Calculated properties

Task: estimate the r²SCAN ΔSCF on r²SCAN+rVV10 geometries result for a surface O atom (bonded to 2 La, and to Ta of the adsorbate; 0.2 Å above the adsorbate-free surface's top heavy atom) beside the adsorbed product of the step O-H* + TaCl5 → O-TaCl4* + HCl on hydroxyl-covered hexagonal La2O3(0001) bearing 10.0 OH groups per square nanometer (coverage 0.83 per nm²) (remark: its lab check passed, but had no case like this; one of several forms of this termination; the surface is metastable, as it has a lower form; the substrate's O line converged slowly; the product may have lower forms).
Answer: initial-state contribution to the O 1s core-level shift relative to the substrate peak 3.21 eV

Q: What does B2GP-PLYP-D3(BJ)//ωB97X-D3(BJ) give for gaseous Ni(Me-amd)2 (name: bis(N,N'-dimethylacetamidinato)nickel)?
A: The E(triplet) − E(singlet) is 0.37 eV.

Q: What does r²SCAN+rVV10 give for rock salt AlN with P on 2.08% of the anion sites (stress-free, Al48PN47 cell)?
A: The Bader charge of Al (average) is 2.54 e, the Bader charge of N (average) is -2.54 e and the Bader charge of P (average) is -2.53 e.

Q: What does rev-vdW-DF2 give for the band of the bend of GeH bonded to three Si (4 modes per cell) at the reacting site before the step H* + H* → H2(g) (at two top atoms that face each other across a trough (Ge-H and Ge-H)) on Si(110):H (1.3 nm² cell)?
A: The intensity-weighted band centre (harmonic) is 555 cm^-1.

Q: What does HSE06 give for Re incorporated on the Ga sublattice in GaN (charge +3, spin 1/2, about Cs symmetry, nucleus: N with 1 Re at 1.87 Å and 3 Ga at 2.05 to 2.11 Å, 1.87 Å from the atom with the most spin, mean of 2 alike)?
A: The ¹⁴N principal hyperfine coupling constant (smallest in magnitude) is -4.35 MHz, the intermediate-magnitude principal value of the ¹⁴N hyperfine tensor is 5.07 MHz, the principal ¹⁴N hyperfine coupling constant of largest magnitude is -5.15 MHz and the part of the ¹⁴N hyperfine constant a_iso due to core-electron spin polarization is -1.61 MHz.

Task: estimate the r2SCAN result for Ag diffusion via vacancies in TaB2 in P6/mmm (on Ta's site, paired with a vacancy of Ta) (remark: not checked against measurements; the ideal crystal is unstable in this method; an upper bound; activation energies built on it missed their lab check).
Answer: migration barrier within the (001) plane 5.72 eV, upper limit on the migration energy for diffusion in all three dimensions 7.92 eV and maximum saddle-point energy of the dopant-moving jumps, with the lowest dopant–vacancy pair as zero 0.26 eV

Q: What does rev-vdW-DF2//r²SCAN+rVV10 give for the etch step (*Ge)2(*GeI)GeI + HF(g) → (*Ge)2GeIF + *GeHI (HF breaking the Ge-Ge dimer bond) on Ge(100)-(2×1) surface with every surface dimer terminated by one I per atom (1.28 nm² cell) (remark: r2SCAN+rVV10 missed its lab check on barriers; a lower path may exist)?
A: The forward activation barrier starting from the adsorbed reactant is 2.06 eV, the relative energy of the transition state, with the separated reactants as zero is 1.87 eV and the reverse barrier is 1.04 eV.

Q: What does LAK on r²SCAN geometries give for a Ga atom (bonded to 5 O; to 4 O without the defect; 2.42 Å from the defect) at interstitial H (charge -1; as a hydroxyl; nearest metals Ga at 2.4 Å, In at 2.7 Å, In at 2.8 Å, Ga at 2.8 Å and In at 3.0 Å) in amorphous InGaO_x (In/Ga = 2/1) (remark: such values missed their lab check; a learned potential made the glass; it may ionize in a larger cell; metals trap two of the electrons, and in HSE06 such forms are almost never as stable as charge +1; the sign means little, as η is near 1)?
A: The C_Q (e²qQ/h) of ⁷¹Ga is 19.5 MHz.

Task: estimate the harmonic transition-state theory on rev-vdW-DF2 result for the reaction Mo(C6H6)2* + O* → Mo(cyclo[CCHCHCHCHCH])(C6H6)* + OH* on Mo(110) (remark: this method missed its lab check on barriers; an adsorbate's ring lies on the surface, and has nearly left its metal).
Answer: log10 kb (s⁻¹ per site, unit coverages) at 300 °C -19.8

Q: What does r2SCAN give for P substituting for Ni at the coincidence interface of Si-terminated NiSi2(111) with Si-terminated 3C-SiC(111) (one solute atom per 1.13 nm², matched at 9:13 surface cells, rotated by 13.9°, SiC strained by 2.9% and 2.9%) (remark: not checked against measurements; an idealized interface, with no sites tried inside the SiC)?
A: The minimum segregation energy over all sites, relative to a substitutional site in bulk NiSi2 (negative if bound) is -1.15 eV.

Task: estimate the rev-vdW-DF2 result for the reaction Al(iPr-amd)Cl* → AlCl* + iPr-amd* on Al-terminated NiAl(100) (iPr-amd: N,N'-diisopropylacetamidinate) (remark: this method puts whole depositions too far uphill).
Answer: energy of reaction with all species adsorbed separately -0.30 eV

Task: estimate the r²SCAN on r²SCAN+rVV10 geometries result for a Ru atom (in C8H10O2Ru; bonded to 6 C, and to O of the surface) of the adsorbed product of the step Ru(dmbd)(CO)3 → Ru(dmbd)(CO)2* + CO (dmbd = 2,3-dimethylbutadiene) on HfO2(-111) (monoclinic, hydroxylated, 2.3 terminal OH nm⁻² + 2.3 bridging OH nm⁻²) (coverage 0.76 per nm²) (remark: the product may have lower forms).
Answer: Bader atomic charge q(Ru) in the electronic ground state 0.83 e, Bader charge of Ru with the core hole (hole charge included) 0.47 e and adsorbate Bader electron gain in the core-hole state (overstates charge transfer) 0.17

Q: What does PBEsol ΔSCF on r²SCAN+rVV10 geometries give for an O atom (in OS; bonded to S, and to Ti of the surface) of reacted SOCl2 (split into OS (on Ti) and 2 × Cl (on Ti)) on bare TiN(100) (coverage 0.86 per nm²) (remark: not checked against measurements; other products may be lower)?
A: The O 1s BE shift (after adding the work function of the surface without adsorbates, reference: O attached to S in SOCl2 vapor) is -5.62 eV.

Task: estimate the r²SCAN ΔSCF result for Be incorporated on the C sublattice in 4H-SiC (4H polytype, charge -2, on the C site with 4 Si at 1.89 Å, atom: Be with 4 Si at 1.95 Å, part of the defect) (remark: such values missed their lab check, which had only other elements; metastable, as the same atoms form a lower defect).
Answer: Be 1s core-level binding energy shift relative to substitutional Be on the Si site in charge state -2 -4.17 eV

Q: What does finite-field PBEsol give for those unreacted C-H bonds that were held in place (12 per cell) around the step C-H* + SiMe3(NMe2) → C-SiMe3* + HNMe2 on diamond(111), with one H on each top C atom (0.9 nm² cell) (remark: not checked against measurements; each bond is taken as a local mode)?
A: The total integrated IR intensity of their stretching bands before the step (out-of-plane polarization) is 153 km/mol.

Q: What does a mean-field microkinetic model on r²SCAN+rVV10//rev-vdW-DF2 (worse than guessing on published processes) give for thermal-mode ALD Co on Co(0001) (precursor: CoH(PF3)4, co-reactant: H2O) (doses: 10 Pa for 2 s then 100 Pa for 10 s, with 5 s purges) (remark: this model missed its lab check; self-limited growth, with solid Co3O4 favoured)?
A: The net areal density of Co atoms added per cycle at 200 °C is 0.58 atoms/nm².